[HSE06] AgAu4Pd4, slab model of the (100) surface, thickness: approx. 8 Å, indexing: ordered cell, substitution: Cu for outermost Au: D(E) averaged from about 0.2 eV below to about 0.2 eV above E_F = 0.443 states/eV per atom
[r2SCAN] Ag4AuPd(100) (C2/m, no. 12), 12.8-Å-thick slab: work function φ = 4.20 eV
[HSE03] CdI2, nanosheet: calculated largest spacing between adjacent energy levels near the Fermi level = 3.264 eV, calculated occupied-unoccupied gap = 3.264 eV
[GAM] post-perovskite IrCaO3(110), 9.0-Å-thick slab (remark: doubtful): total magnetic moment per atom = 0.00 μB per atom
[LDA] Zn7S5SeTe (R3m), neutral S vacancy (site 5 of 5), 42-atom cell, from the pure elements (remark: doubtful: it includes the strain energy of another functional's geometry): formation energy E_f = 4.23 eV
[HSEsol] SnSrO3 (Imma, no. 74), Rh at the Sn position, dopant: Rh, 12.5%: calculated occupied-unoccupied gap = 1.723 eV, net spin magnetic moment per cell = 1 μB, largest local magnetic moment (spin contribution) = 0.643 μB
[r2SCAN+SOC] InTi2Hf3(010) (Cmmm, no. 65), 19.8-Å-thick slab: D(E) averaged from about 0.2 eV below to about 0.2 eV above E_F = 1.379 states/eV per atom
[HSE06] Au4ZrSc5(110) (P4/mmm, no. 123), 4.7-Å-thick slab (remark: doubtful: it includes the strain energy of another functional's geometry): surface energy per unit area = 1.18 J/m²